Computed values

Ga dangling bond with three N back-bonds and added CH₃ near the Si₃N₄ interface on the polar faces of GaN, 0.6 Å deep in GaN, interface 1, Ga-face (0001) GaN/Si₃N₄ by DFT-HSE06 (remark: one site in one model; shallow levels aren't counted; a lower structure may be missing; the carrier is trapped on other atoms nearby; its depth differs with its charge) → q(EF = E_VBM), GaN 1 e, most stable defect charge when the Fermi energy is at the bottom of the GaN conduction band 0.00 e
an N vacancy near the interface of SiO2 on the polar faces of GaN, 5.9 Å into the GaN from interface 2, the N face, (000-1), of GaN against SiO2 by HISS (remark: one site in one model; shallow levels aren't counted) → q(EF = E_VBM), GaN 3 e, most stable defect charge when the Fermi energy is at the bottom of the GaN conduction band -1 e
nitrogen vacancy near the interface of (0001)-oriented GaN with Al₂SiO₅, 4.1-Å depth in GaN relative to interface 1, (0001) (Ga-polar) GaN face adjoining Al₂SiO₅, bonded to 4 Ga atoms by DFT-r2SCAN (remark: one site in one model; shallow levels aren't counted) → q(EF = E_VBM), GaN 1 e, most stable defect charge when the Fermi energy is at the bottom of the GaN conduction band 0.00 e